Crystal, Space group, System, Method, Remark, Result
a-Ba0.9Hf0.1O1.1 gate dielectric on Ge, -, -, DFT (r2SCAN), a learned potential made the glass; this method failed its lab check, insulator density 5.414 g/cm³; insulator's optical permittivity 3.586
zinc-blende gallium(III) antimonide, -, Sb vacancy, DD-RSH-CAM, further charges may be stable, transition level above valence band (+1/-1) 0.34 eV; transition level below conduction band (+1/-1) 0.64 eV
monoclinic K2ZrGe2O7, No. 15, "Al substitutional on Zr, in the growth that favours it most", r2SCAN with HSE06 band edges, -, formation energy with Fermi level in mid gap 1.13 eV
hexagonal Hf2Cr3Ir, No. 194, -, r2SCAN with spin–orbit coupling, -, magnetic anisotropy constant 1.14 MJ/m³; magnetic anisotropy energy 0.23 meV per magnetic atom
tetragonal Au2CuGa, No. 123, 197Au Mössbauer spectrum, DFT (r2SCAN), -, quadrupole splitting (Au) -1.16 mm/s; field gradient Vzz (Au) -10.5 ×10²¹ V/m²; field gradient's asymmetry (Au) 0.46
TiN(001)–Mo-terminated CuAl2-structured Mo2B(001) interface, -, -, r2SCAN+rVV10, -, contact angle 50 degrees
tetragonal AgAuIn2S4, No. 121, -, r2SCAN+rVV10, -, field gradient Vzz (Au) -7.44 ×10²¹ V/m²; field gradient's asymmetry (Au) 0.00; quadrupole coupling size (Au) 98.4 MHz; highest NQR line (Au) 49.2 MHz
Ca2NbPt4Ge3, P-4m2, -, DFT (r2SCAN), -, quadrupole coupling size (Nb) 2.01 MHz; highest NQR line (Nb) 0.335 MHz
monoclinic CuPtF6, No. 9, -, DFT (r2SCAN), -, rms displacement along one axis at 0 K (Cu) 0.042 Å; rms displacement along one axis at 0 K (Pt) 0.030 Å; rms displacement along one axis at 0 K (F) 0.062 Å
monoclinic AuSbO4, No. 9, -, DFT (r2SCAN), -, "rms displacement at 298 K (Au, a) 0.053 Å; rms displacement at 298 K (Au, b) 0.063 Å; rms displacement at 298 K (Au, c) 0.053 Å; rms displacement at 298 K (Sb, a) 0.054 Å; rms displacement at 298 K (Sb, b) 0.058 Å; rms displacement at 298 K (Sb, c) 0.053 Å"
CePdSb2, P4/nmm, -, DFT (r2SCAN), -, field gradient Vzz (Pd) 2.78 ×10²¹ V/m²; field gradient's asymmetry (Pd) 0.43; quadrupole coupling size (Pd) 44.4 MHz; highest NQR line (Pd) 12.9 MHz
Zn(0001)–β-NaFeO2-structured MgSiN2(100) interface, -, -, r2SCAN+rVV10, this method failed its lab check, work of adhesion (at most twice the metal's surface energy) 1.02 J/m²
tetragonal Sr5BiP2, No. 140, -, r2SCAN+rVV10, -, volume 32.5 Å³ per atom
tetragonal MnRhAu2, No. 123, 197Au Mössbauer spectrum, DFT (r2SCAN), -, quadrupole splitting (Au) 1.27 mm/s; field gradient Vzz (Au) 11.9 ×10²¹ V/m²; field gradient's asymmetry (Au) 0.16
Sc3Au2Sn3, P-62m, -, DFT (r2SCAN), -, field gradient Vzz (Au) 8.02 ×10²¹ V/m²; field gradient's asymmetry (Au) 0.00
tetragonal ScNiIr2B, No. 123, 193Ir Mössbauer spectrum, DFT (r2SCAN), -, quadrupole splitting (Ir) -3.14 mm/s; field gradient Vzz (Ir) -19.1 ×10²¹ V/m²; field gradient's asymmetry (Ir) 0.65
MnP4O11, P21/c, at 300 K, r2SCAN+U, -, frequency below which heat is carried in 100 nm grains (50%) 72 cm-1; frequency below which heat is carried in 100 nm grains (90%) 426 cm-1
orthorhombic ordered MnBr0.5Cl2.5, No. 38, -, hybrid DFT (HSE06), -, theoretical band gap 0.67 eV
orthorhombic CsCu2I3, No. 63, on the r2SCAN+rVV10 structure, "G₀W₀@r2SCAN, plus r2SCAN's shift by spin-orbit coupling", -, theoretical band gap 3.73 eV
CuInSeS, I212121, holes, HSE06 with spin–orbit coupling, -, Seebeck coefficient at 600 K (doping 1e+18 per cm³) 666 μV/K; Seebeck coefficient at 600 K (doping 1e+19 per cm³) 468 μV/K; Seebeck coefficient at 600 K (doping 1e+20 per cm³) 278 μV/K; Seebeck coefficient at 600 K (doping 1e+21 per cm³) 118 μV/K
triclinic tetratitanium heptaoxide, No. 2, -, HSE06+D3, -, spin moment of Ti 0.64 μB
triclinic RbMnH2Cl8, No. 2, -, hybrid DFT (HSE06), -, theoretical least direct gap 1.30 eV
tetragonal BaLa5, No. 123, -, DFT (r2SCAN), -, states at Fermi level 0.92 per eV per atom; unenhanced Sommerfeld coefficient 13.08 mJ/(mol K²); density 5.47 g/cm³
Ca3BiRu4O14, R-3m, -, r2SCAN with spin–orbit coupling, -, magnetic anisotropy constant -4.16 MJ/m³; magnetic anisotropy energy -1.7 meV per magnetic atom